Computed values

1. Cl⁻ + ScClBr⁺ ion-pair channel of gas-phase ScCl2Br under electron impact: B2GP-PLYP-D3(BJ)//ωB97X-D3(BJ) (remark: not checked against measurements) thermochemical threshold at 0 K 8.76 eV
2. the gas-phase ion-pair formation e⁻ + AsH2(NCO) → AsH(NCO)⁺ + H⁻ + e⁻: PBE0-D3(BJ)//ωB97X-D3(BJ) (remark: not checked against measurements) thermochemical threshold at 0 K 10.85 eV
3. process e⁻ + BH(OH2) → B(OH2)⁻ + H (DEA, gas phase, product anion as loosely associated fragments): CCSD(T)//ωB97X-D3(BJ) (remark: not checked against measurements; a structure keeps a stray imaginary mode; the neutral has a lower form) thermochemical threshold at 0 K -2.12 eV
4. electron-induced fragmentation of a free Sn(SiH3) molecule into a singly charged tin cation, neutral SiH3 and 2 outgoing electrons: PBE0-D3(BJ)//ωB97X-D3(BJ) (remark: not checked against measurements) thermochemical threshold at 0 K 9.32 eV
5. gas-phase dissociative ionization e⁻ + Zn(OEt)2 → Zn(OEt) + OEt⁺ (rearranged) + 2 e⁻: PBE0-D3(BJ)//ωB97X-D3(BJ) (remark: not checked against measurements) thermochemical threshold at 0 K 9.74 eV
6. the gas-phase dissociative electron attachment e⁻ + Ru(NH2)2 → Ru(NH2) + NH2⁻: ωB97M-V//ωB97X-D3(BJ) (remark: not checked against measurements; a ground state's spin is unsure) thermochemical threshold at 0 K 2.42 eV
7. gas-phase ion-pair formation e⁻ + Ga(CH2SiMe3)Cl2 → Ga(CH2SiMe3)Cl⁺ + Cl⁻ + e⁻: r2SCAN-D4//ωB97X-D3(BJ) (remark: not checked against measurements) thermochemical threshold at 0 K 7.41 eV
8. gas-phase dissociative electron attachment e⁻ + MoO2Me → Mo(O)Me⁻ + O: PBE0-D3(BJ)//ωB97X-D3(BJ) (remark: not checked against measurements; a ground state's spin is unsure) thermochemical threshold at 0 K 5.45 eV
9. dissociative electron capture by gaseous RuOBr to give RuO + Br⁻: ωB97M-V//ωB97X-D3(BJ) (remark: not checked against measurements; a ground state's spin is unsure) thermochemical threshold at 0 K -0.18 eV
10. gas-phase ion-pair formation e⁻ + Rh(EtCp)(CO) → Rh(CO)⁺ + EtCp⁻ + e⁻: ωB97M-V//ωB97X-D3(BJ) (remark: not checked against measurements; a ground state's spin is unsure) thermochemical threshold at 0 K 8.88 eV
11. gas-phase dissociative ionization e⁻ + Ir(EtCp)(CO)2 → Ir(EtCp)(CO)⁺ + CO + 2 e⁻: ωB97M-V//ωB97X-D3(BJ) (remark: not checked against measurements; far from the other functionals) thermochemical threshold at 0 K 9.46 eV
12. the gas-phase dissociative electron attachment e⁻ + GaMe(AsH3) → Ga(AsH3) + CH3⁻: PBE0-D3(BJ)//ωB97X-D3(BJ) (remark: not checked against measurements) thermochemical threshold at 0 K 2.56 eV